First-principles data

1. zinc-blende GaAs (space group F-43m), Zr on Ga's site, charge 0, spin 1/2, about D2 symmetry, nucleus: Ga with 4 As at 2.44 to 2.45 Å, 8.04 Å from the atom with the most spin, mean of 4 alike: DD-PBE0 on HSE06 geometries (remark: the isotropic part lacks core polarization) gallium-69 contact hyperfine constant 7.42 MHz, anisotropic part (A∥ − a_iso)/2 of the ⁶⁹Ga hyperfine interaction 0.27 MHz
2. α-gallium(III) nitride, pair made of indium substituting for gallium and lithium substituting for gallium, charge 0, spin 1, about C1 symmetry, nucleus: Ga with 4 N at 1.93 to 1.95 Å, 3.32 Å from the atom with the most spin: PBEsol on HSE06 geometries (remark: the isotropic part lacks core polarization) gallium-69 contact hyperfine constant -34.4 MHz, anisotropic part (A∥ − a_iso)/2 of the ⁶⁹Ga hyperfine interaction -1.04 MHz
3. zinc-blende gallium(III) phosphide, pair made of a phosphorus monovacancy and interstitial hydrogen, charge +1, spin 1/2, about Cs symmetry, nucleus: Ga with 1 H at 1.60 Å and 3 P at 2.35 to 2.36 Å, 3.91 Å from the atom with the most spin: DD-PBE0 on HSE06 geometries (remark: this charge is never the stable one; the isotropic part lacks core polarization) gallium-69 contact hyperfine constant 433 MHz, anisotropic part (A∥ − a_iso)/2 of the ⁶⁹Ga hyperfine interaction 16.8 MHz
4. β-gallium(III) oxide (space group #12), pair made of calcium substituting for gallium and a gallium monovacancy, charge -1, spin 1/2, on the Ga site with 4 O at a mean 1.84 Å and the Ga site with 6 O at a mean 2.00 Å, about C1 symmetry, nucleus: Ga with 6 O at 1.93 to 2.18 Å, 2.18 Å from the atom with the most spin: r2SCAN on HSE06 geometries (remark: the isotropic part lacks core polarization; in a test radical the isotropic part was over 25% off the all-electron value) gallium-69 contact hyperfine constant -14.0 MHz, anisotropic part (A∥ − a_iso)/2 of the ⁶⁹Ga hyperfine interaction 1.70 MHz